Calculated properties

GGA-PBEsol run on trigonal AuPdS4V2 in P-31m, No. 162 finished: density of electronic states g(E) within roughly 0.4 eV on either side of the Fermi level = 0.441 states/eV per atom, energy difference ΔE with respect to the P-3m1 ordered configuration = 2.170 meV per atom
GGA-PBEsol run on rhombohedral C7Nb2Ta3V2 in R3m, No. 160 finished: density of electronic states g(E) within roughly 0.4 eV on either side of the Fermi level = 0.393 states/eV per atom
MS-B86bl run on hexagonal Al3PtTi2 in P6_3/mmc, No. 194, +3% (0001) biaxial strain, out-of-plane dimension fixed finished: density of electronic states g(E) within roughly 0.4 eV on either side of the Fermi level = 0.565 states/eV per atom, electron spin polarization in an energy window around EF = -13.16 %, highest spin magnetic moment among all atomic sites = 1.004 Bohr magnetons
r²SCAN run on monoclinic Si8TiZr7 in Cm, No. 8 finished: density of electronic states g(E) within roughly 0.4 eV on either side of the Fermi level = 0.299 states/eV per atom
vdW-DF-C09 run on monoclinic Co3Mo4NiRh8 in Cm, No. 8 finished: density of electronic states g(E) within roughly 0.4 eV on either side of the Fermi level = 0.882 states/eV per atom
HSE run on monoclinic Al4As3In2N3 in Cm, No. 8 finished: density of electronic states g(E) within roughly 0.4 eV on either side of the Fermi level = 0.036 states/eV per atom
r²SCAN run on trigonal C8MoNb4Si3 in P3m1, No. 156, +1.6% (0001) biaxial strain, out-of-plane dimension fixed (remark: doubtful: the average over energy may be far from the value at the Fermi level itself, and can even change the other way) finished: density of electronic states g(E) within roughly 0.4 eV on either side of the Fermi level = 0.444 states/eV per atom
r²SCAN run on hexagonal Al6FeGa2 in P-62m, No. 189, parallel spin alignment finished: density of electronic states g(E) within roughly 0.4 eV on either side of the Fermi level = 0.290 states/eV per atom, electron spin polarization in an energy window around EF = 3.58 %, highest spin magnetic moment among all atomic sites = 0.880 Bohr magnetons
r²SCAN run on rhombohedral MgPt4ZnZr2 in R3m, No. 160, ordering with R3m symmetry, 50% of pairs unlike finished: density of electronic states g(E) within roughly 0.4 eV on either side of the Fermi level = 0.488 states/eV per atom, E − E(R-3m order, 100% unlike pairs) = 63.38 meV per atom
r2SCAN+rVV10 run on Ti8Si2C3N in Cm, +3% shear strain between [001] and [010] finished: density of electronic states g(E) within roughly 0.4 eV on either side of the Fermi level = 0.437 states/eV per atom, total energy per atom referenced to zero strain = 5.433 meV per atom, shear stress τ = 4.665 GPa
optB88-vdW run on hexagonal Al3CoTa2 in P6_3/mmc, No. 194 finished: density of electronic states g(E) within roughly 0.4 eV on either side of the Fermi level = 0.697 states/eV per atom
HSE run on Fe2Co2Pd4As3P in Fmm2, +3.6% shear strain between [010] and [001] finished: density of electronic states g(E) within roughly 0.4 eV on either side of the Fermi level = 0.395 states/eV per atom, total energy per atom referenced to zero strain = 2.109 meV per atom, shear stress τ = 1.398 GPa